formula, space group, system, theory, remark, result
Pt4Cu3, "I4/mmm, No. 139", -, HSE, doubtful: it includes the strain energy of another functional's geometry, ΔH_f -0.14 eV atom⁻¹
Sc5IrIn4, "P4/mmm, No. 123", "(110) slab, 6.7-Å-thick slab", r²SCAN, "doubtful: a missing or small moment may come from starting with too little spin, or none", total magnetic moment per atom 0.03 Bohr magnetons per atom
Mn2GeBr6, C2/m, -, PBEsol+DMFT, -, long-time d-shell moment in the paramagnet (maximum over sites) 4.870 Bohr magnetons; max. instantaneous d moment 4.883 Bohr magnetons
SrAu6Ge, "R-3m, No. 166", "(11-20) slab, 10.3-Å-thick slab", HSE, -, electronic density of states near the Fermi level (within about 0.2 eV) 0.218 states/eV per atom
Hf8Ni3Ge, "P422, No. 89", -, r²SCAN, doubtful, electronic density of states near the Fermi level (within about 0.4 eV) 1.060 states/eV per atom
NiTaO4, "I41md, No. 109", "(110) slab, 11.6-Å-thick slab", SOGGA, -, VBM depth below vacuum 7.18 eV
CrOF3, "P41, No. 76", "V_O (q = 0) defect, 40-atom supercell, referenced to the pure elements", DFT-LDA, doubtful: it includes the strain energy of another functional's geometry, formation energy E_f 2.54 eV
Ti2RuSi2, P4/mbm, "(100) surface, 6.1 Å film", r²SCAN, -, electronic density of states near the Fermi level (within about 0.2 eV) 0.703 states/eV per atom